| Formula | Symmetry | System | Functional | Result |
|---|---|---|---|---|
| NbRh | P2/m | - | HSE | DOS within ~0.2 eV of E$_F$ 0.769 states/eV per atom |
| YZrLi$_2$ | Fm-3m | in the unit cell of YZrZn$_2$ | rev-vdW-DF2 | DOS within ~0.2 eV of E$_F$ 1.338 states/eV per atom |
| BaGa$_3$In | I4mm | - | WC | DOS within ~0.2 eV of E$_F$ 0.329 states/eV per atom |
| SrMgSn$_2$Al | I-4m2 | - | BEEF-vdW | DOS within ~0.2 eV of E$_F$ 0.337 states/eV per atom; direction-averaged ω$_p$ 4.181 eV; in-plane Drude plasma frequency 3.257 eV; intraband plasma frequency ω$_p$ (E ∥ c) 5.588 eV; product of resistivity and electron mean free path, averaged over directions 23.30 10⁻¹⁶ Ω m²; basal-plane ρλ 34.58 10⁻¹⁶ Ω m² |
| LaCo$_2$B$_2$ | I4/mmm | at 6 GPa | optB88-vdW | DOS within ~0.2 eV of E$_F$ 0.423 states/eV per atom |
| YW$_2$Si$_2$C | P4/mmm | - | HSE | DOS within ~0.2 eV of E$_F$ 0.282 states/eV per atom |
| MoSe$_3$ | Imma | - | r²SCAN | DOS within ~0.2 eV of E$_F$ 0.682 states/eV per atom |
| BaCu$_2$Sn$_2$ | C2/m | - | GGA-PBEsol | DOS within ~0.2 eV of E$_F$ 0.492 states/eV per atom; Hill-averaged shear modulus G$_H$ 31.16 GPa; VRH Young's modulus 78.19 GPa; Poisson's ratio (Voigt–Reuss–Hill average) 0.255; isotropic aggregate V$_P$ 3.631 km/s; isotropic aggregate V$_S$ 2.083 km/s |
| Nb$_3$MoRu$_2$ | Cmmm | - | r²SCAN | DOS within ~0.2 eV of E$_F$ 0.679 states/eV per atom; direction-averaged ω$_p$ 4.482 eV; product of resistivity and electron mean free path, averaged over directions 12.14 10⁻¹⁶ Ω m² |
| MgSnTe$_2$ | R-3m | at 2 GPa | GGA-PBEsol | DOS within ~0.2 eV of E$_F$ 0.035 states/eV per atom |
| Zr$_3$NbGa$_2$C$_2$ | P3m1 | in the unit cell of Zr$_3$NbAl$_2$C$_2$ | r²SCAN | DOS within ~0.2 eV of E$_F$ 0.343 states/eV per atom |
| La$_4$Zr | R-3m | at 2 GPa | optB88-vdW | DOS within ~0.2 eV of E$_F$ 1.426 states/eV per atom |